First-principles data

* alpha-quartz SiO2 (No. 154), Ge_{Si}-S_{O} associate, defect charge of 0: DFT-r2SCAN (remark: such values missed their lab check) initial-state O 1s BE shift vs. pristine bulk (one atom at 3.8 Å from the defect center, lower-valued of 2 distinct environments there) -0.09 eV, initial-state O 1s core-level binding energy shift relative to the pristine crystal for an atom 3.8 Å from the defect center (higher value of 2 inequivalent site types at that distance) 0.00 eV, initial-state O 1s core-level shift ΔEB with respect to the perfect crystal for the atom at 5.3 Å from the defect centre -0.09 eV
* freestanding GaN thin film with (11-20) orientation and 11 cation layers derived from the wurtzite structure (P63mc), bare surfaces: r²SCAN on r²SCAN+rVV10 geometries (remark: not checked against measurements) surface energy σ (mean of both faces) 1.96 J/m², relative energy (bulk P63mc wurtzite taken as zero) 318.8 meV per cation, magnitude of the vacuum-level offset between the two faces 0.00 eV
* amorphous Ga2O3, O atom (bonded to 3 Ga at 1.84 to 1.94 Å), defect-free, quenched sample 3: HSE06 on r²SCAN geometries (remark: such values missed their lab check; a learned potential made the glass) ¹⁷O C_Q 4.09 MHz
* a free-standing (100) film of 6 cation layers cut from monoclinic (P21/c) HfO2, with 2 H2O taken up on each face per 27 Å² cell: r²SCAN on r²SCAN+rVV10 geometries (remark: the same calculation in r2SCAN+rVV10 missed its lab check) surface energy σ (mean of both faces, relative to the crystal and free H2O at 0 K) -0.12 J/m², average adsorption energy E_ads per H2O molecule, referenced to the clean slab (negative if favourable) -1.772 eV
* W in place of one Pt atom 4.6 Å below the Pt(111) surface: r²SCAN+rVV10 on rescaled rev-vdW-DF2 geometries (remark: the same calculation in rev-vdW-DF2 missed its lab check on pure metals; run without spin, though it may be magnetic) E_sub (W replacing Pt, solid W and Pt as references) -1.95 eV
* the reactant complex of the gas-phase protolysis Rh(cod)Cp + HCl → Rh(cod)Cl + CpH, singlet; cod: 1,5-cyclooctadiene: PW6B95-D3(BJ)//ωB97X-D3(BJ) (remark: not checked against measurements) relative enthalpy at 298 K (vs. separated reactants) -27.8 kJ mol⁻¹
* amorphous Al2O3 with 7.2 OH per nm², reaction [C4H10N]* + MoO2Cl2 → Cl* + [C4H10N]MoO2Cl* at a full inhibitor layer of butylamine (bound by BuNH2 + OH* → C4H10N* + H2O; 3.6 per nm²), less one molecule per cell,, 1.11 nm² cell: HSE06-D3(BJ)//r²SCAN+rVV10 (remark: not checked against measurements; an unconfirmed saddle; one patch of a glass that a learned potential made; other bonds change too; the slab has a lower form) ETS relative to the separated reactants -0.13 eV, activation energy Ea referenced to the adsorbed state 1.20 eV
* Al(111) with 3.6 F per nm² on its terrace, etch step *AlF + *F → AlF2(g) (the Al is an adatom, and takes F from the terrace), 1.10 nm² cell: r²SCAN+rVV10 (remark: not checked against measurements; the open-shell product is less sure) reaction energy with the separated products as the final state 1.74 eV, desorption energy of the product molecule 2.26 eV
* amorphous oxide of In and Ga in the atomic ratio 3:1, O atom (bonded to 1 In and 2 Ga at 1.83 to 2.22 Å), defect-free, melt-quenched sample 1: LAK on r²SCAN geometries (remark: such values missed their lab check; a learned potential made the glass) ¹⁷O C_Q 5.89 MHz
* one V atom on free-standing monolayer 1T-PtSe2 with two Se vacancies, one in each face and as close as they can be, at the transition state for passing through: r²SCAN+rVV10 distance of the atom from the monolayer mid-plane 1.04 Å, V Bader charge 1.31 e, local magnetic moment on the V atom from Hirshfeld partitioning 1.69 Bohr magnetons, net spin magnetization 1 Bohr magnetons, minimum V–Pt distance 2.37 Å, minimum V–Se distance 2.74 Å
* an extra Ru atom in amorphous SiOₓ with x = 1.5, charge -1, mean over cells' lowest sites: DFT-r2SCAN (remark: this method missed its lab check; the glass is a bond-switching model) nearest-neighbour distance from Ru 2.13 Å
* La5Ru3Al2 (I213), r2SCAN structure: DFT-r2SCAN ρ₀ × λ, isotropic constant electron mean free path 31.0 ×10⁻¹⁶ Ω m²
* In-substituted wurtzite Al0.67Sc0.33N (2.08% cation-site substitution), 0 GPa, one Al31Sc16InN48 quasirandom supercell, spatially uniform +P to −P switching through P6_3/mmc: DFT (LDA) (remark: the same calculation in r2SCAN+rVV10 missed its lab check; real films switch at far lower fields) intrinsic coercive field for forward switching, from the steepest slope of the energy path 8.6 MV/cm, intrinsic Ec from the steepest slope of the path (backward) 8.5 MV/cm
* 2H-AlN, Si_{Al}, defect charge +1, concentration 1e20 cm⁻³, carrier-phonon scattering not included: PBEsol (partly with r²SCAN force constants) + T-matrix and Boltzmann transport (remark: the same calculation in r2SCAN missed its lab check on dopants that give free carriers; the defect's scattering is probably a little low) average phonon-defect scattering rate at 2 THz due to force-constant changes only 0.029 ns⁻¹, average phonon-defect scattering rate at 3 THz due to force-constant changes only 0.18 ns⁻¹, average phonon-defect scattering rate at 4 THz due to force-constant changes only 0.66 ns⁻¹, average phonon-defect scattering rate at 6 THz due to force-constant changes only 5.2 ns⁻¹, average phonon-defect scattering rate at 8 THz due to force-constant changes only 25 ns⁻¹, average phonon-defect scattering rate at 12 THz due to force-constant changes only 20 ns⁻¹
* gaseous RuBr(CO)3, name: bromotricarbonylruthenium: B2GP-PLYP-D3(BJ)//ωB97X-D3(BJ) (remark: not checked against measurements) vertical ionization energy 9.08 eV, adiabatic ionisation energy 7.95 eV, vertical electron affinity (VEA) 2.93 eV, adiabatic EA 3.26 eV, anion vertical electron detachment energy (VEDE) 3.98 eV
* monatomic S adsorbate on a slab of Ru(0001) with H filling every fcc hollow, coverage of 0.99 nm⁻²: r²SCAN+rVV10 adsorption-induced deformation energy of the surface 1.24 eV, ΔE_int of the deformed adsorbate and slab -5.58 eV, nonlocal dispersion component of E_ads -0.21 eV, change in zero-point vibrational energy on adsorption 0.05 eV, highest normal-mode wavenumber of the adsorbate in the harmonic approximation 394 cm-1
* clean Mo(110) surface, surface Mo atom (bonded to H and 10 Mo, and to C of the adsorbate; level with the adsorbate-free surface's top heavy atom; one of 2 alike) beside the adsorbed product of the step C5H5* → C5H4* + H* (earlier: Cp is adsorbed alone), surface coverage 0.89 nm⁻²: RPBE ΔSCF on r²SCAN+rVV10 geometries (remark: its lab check passed, but had no case like this; the product may have lower forms) Mo 3d5/2 XPS peak position on a Fermi-referenced binding-energy scale calibrated with one measured line 227.59 eV, Mo 3d5/2 core-level shift with respect to the substrate line -0.30 eV
* WO2Cl(ads) → WO2(ads) + Cl(ads) on the W(110) surface: RPBE//rev-vdW-DF2 (remark: this method puts whole depositions too far uphill) ΔE of reaction with adsorbates at infinite separation -0.43 eV
* 4H-SiC, Ni_{Si}, energetically preferred configuration in each charge state: DFT-HSE06 (remark: not checked against measurements) change in defect formation energy at -1.5% volumetric strain under hydrostatic deformation, charge state -2, Fermi level at the VBM 107 meV, change in defect formation energy at +1.5% volumetric strain under hydrostatic deformation, charge state -2, Fermi level at the VBM -106 meV, formation enthalpy change of the defect in charge state -2 with -2% equibiaxial strain in the (001) plane, Fermi energy at the valence-band edge 6 meV, formation enthalpy change of the defect in charge state -2 with +2% equibiaxial strain in the (001) plane, Fermi energy at the valence-band edge -396 meV, change in defect formation energy at -1% strain under uniaxial stress along [100] for charge state -2, most favorable orientation, Fermi level at the VBM -101 meV, change in defect formation energy at +1% strain under uniaxial stress along [100] for charge state -2, most favorable orientation, Fermi level at the VBM -114 meV
* TiN(001)/amorphous Al2O3/TiN(001), Al atom (bonded to 5 O at 1.80 to 2.06 Å and 1 N at 2.06 Å; 2.1 Å into the amorphous Al2O3 from the electrode's outer plane) in a stack: r²SCAN ΔSCF (remark: atoms' shifts narrowly missed their lab check; one small model of the interface; the stack has a lower, rebuilt form; the oxide's binding energies are probably too high) Fermi-level-referenced Al 2p binding energy (calibrated with one measured line) 75.14 eV
* amorphous Ta2O5 with 4.7 OH per 100 Å² of surface, reaction BuPO3H2 → O2P(OH)Bu* + H* (by O-H scission; BuPO3H2 = butylphosphonic acid), 1.27 nm² periodic slab model: HSE06-D3(BJ)//r²SCAN+rVV10 (remark: not checked against measurements; one patch of a glass that a learned potential made; the slab has a lower form) reaction energy before product desorption, relative to the separated reactants -1.99 eV
* amorphous oxide of Ga and Zn in the atomic ratio 1:5, Zn atom (bonded to 5 O; to 4 O without the defect; 3.83 Å from the defect) at an O vacancy holding one H (charge -1; as H on metal; the missing O was bonded to 4 Zn; nearest metals Zn at 1.8 Å, Zn at 1.8 Å, Zn at 2.2 Å, Zn at 2.7 Å and Zn at 3.3 Å): DFT-r2SCAN (remark: not checked against measurements; a learned potential made the glass; metals trap two of the electrons, and in HSE06 such forms are almost never as stable as charge +1; without the cell's charged background, about 0.2 eV higher per unit of positive charge; with the core hole its sign may differ) initial-state ΔBE(Zn 1s) vs. the Zn mean in the defect-free film 0.10 eV, ΔEB(Zn 1s, initial state) with respect to the same site in the defect-free cell 0.04 eV
* amorphous InGaZnO4 (cooled at 3 K/ps), In atom (neighbours O at 2.07, 2.13, 2.19, 2.22, 2.25 and 2.36 Å; nearest metal Ga at 3.17 Å; 2.63 Å from the defect) at interstitial H (charge +1; as a hydroxyl; nearest metals Zn at 2.4 Å, In at 2.6 Å, In at 2.7 Å, In at 2.8 Å and In at 2.8 Å): LAK on r²SCAN geometries (remark: such values missed their lab check, which had only other elements; a learned potential made the glass; the sign means little, as η is near 1) ¹¹⁵In quadrupolar coupling constant C_Q -212 MHz, quadrupole asymmetry parameter η 0.93
* A-La2O3, Cr_{La}: DFT-HSE06 (remark: less sure for a partly filled d or f shell; r2SCAN misplaces the host's 4f levels; a charge may not be stable; the host's gap may be too narrow; this method missed its lab check) (+/0) CTL above the VBM 2.84 eV, (+/0) CTL below the CBM 2.43 eV, (0/-) CTL above the VBM 2.94 eV, (0/-) CTL below the CBM 2.34 eV
* PH2 + Cl⁻ channel of DEA to gaseous PH2Cl: ωB97M-V//ωB97X-D3(BJ) (remark: not checked against measurements) 0 K thermochemical limit for the reaction -0.20 eV
* SiO2/Si(111) interface, O atom (bonded to 2 Si at 1.62 to 1.64 Å with an angle of 148°; 4.3 Å from the defect's centre; 1.0 Å into the amorphous SiO2 from the interface) at interstitial H (charge +1; 2.6 Å into the Si from the interface) in a stack: PBEsol ΔSCF on HSE06 geometries (remark: atoms' shifts narrowly missed their lab check; one small model of the interface) O 1s core-level shift with respect to the mean binding energy in the interior of a-SiO2 without the defect -0.69 eV, O 1s binding energy shift due to initial-state effects, relative to the line averaged over the interior of the amorphous SiO2 before the defect is introduced 0.41 eV, core-hole screening part of the oxygen 1s XPS peak shift from the mean position inside the defect-free amorphous SiO2 layer -1.10 eV
* gas-phase reaction Cu(Me-amd) + H2O → Cu(OH) + HMe-amd, Me-amd: N,N'-dimethylacetamidinato: PBE0-D3(BJ) (remark: not checked against measurements) molar enthalpy of reaction, Δ_rH_m, at 298 K 41.6 kJ mol⁻¹, molar reaction entropy Δ_rS_m at 298 K and 1 bar 14 J/(mol K)
* gaseous FeH(CO)3, name: tricarbonylhydridoiron: ωB97M-V//ωB97X-D3(BJ) proportion of Fe 3d character in the vertically ionised molecular orbital 88 %, proportion of O 2p character in the vertically ionised molecular orbital 6 %, proportion of C 2p character in the vertically ionised molecular orbital 6 %, rms radius of the hole orbital for vertical ionization 1.1 Å
* Sr-site-substituted SrTiO3 in the perovskite structure (1 Cd per 4 f.u.), stress-free, space group Cm, pseudocubic axes a ≤ b ≤ c: r²SCAN+rVV10 (remark: this method missed its lab check; functionals disagree on how polar it is; the cell is polar, so this may be a frozen ferroelectric's response; omits the quantum motion that keeps real SrTiO3 non-polar) soft-mode frequency (E ∥ a) 29 cm-1, ω_soft (E ∥ b) 97 cm-1, soft-mode wavenumber along c 79 cm-1, soft-mode share of the a-axis lattice permittivity 0.98, ratio of the soft-mode dielectric strength to the ionic permittivity along b 0.19, fraction of the c-axis ionic permittivity due to the soft mode 0.42
* Si at the coincidence-site interface formed by joining Cu(111) to Ru(0001), area per solute 0.72 nm², surface cell ratio 13:12, relative rotation 16.1°, residual Ru strain -2.7% / -2.7%: DFT-PBEsol (remark: not checked against measurements; an idealized interface, with no sites tried inside the Ru) solute segregation energy to the lowest-energy site from a substitutional site in bulk Cu (negative if bound) -0.50 eV
* O vacancy with added NH near the interface of amorphous SiO2 on amorphous InGaZnO4, within non-crystalline InGaZnO4, 1.2 Å from interface no. 2: DFT-r2SCAN (remark: one site in one model; includes a wider rearrangement of the stack; a lower structure may be missing; not checked against measurements) passivation energy E_pass with N2 and H2 molecules as atom reservoirs, negative for exothermic, at mid-gap EF of amorphous InGaZnO4 -0.29 eV, energy of the passivation reaction with NH3 that releases H2 (negative = exothermic), EF at midgap of amorphous InGaZnO4 0.70 eV
* gaseous RhCp(CO), name: carbonyl(cyclopentadienyl)rhodium: ωB97M-V//ωB97X-D3(BJ) (remark: a ground state's spin is unsure) electronic energy of the triplet state with respect to the singlet state 0.09 eV